Computed values

[SevenNet-l3i5 (machine-learned potential)] KLaO2 (P63/mmc) (remark: without LO-TO splitting): highest phonon wavenumber at q = 0 (without LO–TO splitting) = 406 cm⁻¹
[HSE] CrNiF6 (R-3), -3% biaxial strain in the (0001) plane, other dimensions held: average distance from each atom to its closest neighbor = 1.836 Å, shortest center-to-vertex distance in the F coordination polyhedron = 1.813 Å, maximum distance from F to its first-shell neighbors = 1.994 Å
[r²SCAN] Cu3Mn2Zr (#123), on the lattice of ZrMn2Zn3: calculated energy band gap = 0.0 eV
[MACE-MPA-0 (machine-learned potential)] Cd2O8Pd2Pt (#12) (remark: without LO-TO splitting): highest phonon wavenumber at q = 0 (without LO–TO splitting) = 580 cm⁻¹
[r2SCAN0] GaIn3P3Sb (#8), +3% uniaxial strain along [010]: calculated minimum vertical band gap = 1.190 eV
[GGA-PBEsol] AlIn2Sb3 (Imm2), -1% uniaxial strain along [100]: DOS within ~0.4 eV of EF = 0.351 states/eV per atom, strain energy Es = 1.287 meV atom⁻¹, uniaxial normal stress (compression negative) = -1.536 GPa
[GGA-PBEsol] L21 Co2CrGe: average volume per atom = 11 Å³/atom
[r²SCAN] RbSeO2F (P21/m), +0.8% biaxial strain in the (001) plane: hole conductivity effective mass (directional harmonic mean) = 4.046 m0, strain energy Es = 0.148 meV atom⁻¹, mean in-plane stress σ∥ (positive = tensile) = 0.395 GPa
[GGA-PBEsol] Rh3Co5 (Pmm2): calculated energy band gap = 0.0 eV
[PBEsol+SOC] Ru3Ta (#221): bulk modulus B0 = 305 GPa
[GW (G0W0 from r2SCAN)] SbSe2 (C2/m), -1% biaxial strain in the (001) plane: calculated minimum vertical band gap = 1.492 eV
[r²SCAN] AsSe3Sn2Te (#5): average volume per atom = 29 Å³/atom
[WC] Bi2MnS4 (#12), spins ferromagnetic (remark: doubtful: it includes the strain energy of another functional's geometry): formation enthalpy = -0.5 eV/atom
[r²SCAN] Br6CsI (#148) (remark: doubtful: two programs disagree under PBEsol): n(193 nm) = 1.594, k at 193 nm = 0.007
[GGA-PBEsol] Ag2O4PbSn (#187), on the lattice of Na2PbSnO4: calculated energy band gap = 0.0 eV
[PET-MAD-S 1.6 (machine-learned potential)] GeIrRhSc3 (#139) (remark: doubtful: it relaxed to a cell whose proportions differ from the given one's by over 8%): shear modulus (VRH average) = 26.89 GPa, Hill-averaged Young's modulus = 75.19 GPa, elastic stiffness coefficient c11 = 181.5 GPa, elastic stiffness coefficient c12 = 76.36 GPa, elastic stiffness coefficient c13 = 113.8 GPa, elastic stiffness coefficient c33 = 135.8 GPa
[LDA+U+SOC] GdRbTe2 (#166): average electron effective mass = 0.43 m0
[GGA-PBEsol] Mn2Sn2Tm (#139): average volume per atom = 20 Å³/atom
[LDA] B5AlN4P2 (R3) (remark: doubtful: it includes the strain energy of another functional's geometry): formation enthalpy = -0.8 eV/atom
[GGA-PBEsol] Mg2HfZrN4 (P2/m): average volume per atom = 11 Å³/atom
[vdW-DF2] AlCo2Si2 (#164), +3.38% shear strain between [1-100] and [11-20]: DOS within ~0.2 eV of EF = 0.293 states/eV per atom
[SevenNet-0 (machine-learned potential)] AuCs2K3O2Te (#115) (remark: without LO-TO splitting): highest phonon wavenumber at q = 0 (without LO–TO splitting) = 554 cm⁻¹
[HSE] PdPtSi2 (#99): calculated energy band gap = 0.0 eV
[OFR2] Hf2MoSe2Te4 (P3m1) (remark: doubtful: it includes the strain energy of another functional's geometry): formation enthalpy = -0.6 eV/atom
[r2SCAN+D3(BJ)] C14H12O8S4 (P-1), -0.5% uniaxial strain along [001] (remark: doubtful): average electron effective mass = 3.14 m0
[optB88-vdW] Fe4MnV (#216) (remark: doubtful): net magnetic moment μ = 1.7 μ_B/atom
[GGA-PBEsol] O8Ti3V (#71), +1.5% biaxial strain in the (100) plane: average volume per atom = 10 Å³/atom
[LDA] Br2I2OW (#1): calculated energy band gap = 0.4 eV
[SevenNet-l3i5 (machine-learned potential)] Co4Pd3 (#166): minimum optical phonon frequency ω_min at the Γ point (imaginary modes negative) = 47.83 cm⁻¹
[SG4] Ti3MnPd4 (P4/mmm): DOS within ~0.2 eV of EF = 0.636 states/eV per atom
[GGA-PBEsol] Ru2Cu7Al3 (I-4m2), +2% biaxial strain in the (001) plane: calculated energy band gap = 0.0 eV
[r2SCAN+D4+SOC] C6H6N2O2Te (P-1), at 1 GPa (remark: doubtful): hole conductivity effective mass (directional harmonic mean) = 1.932 m0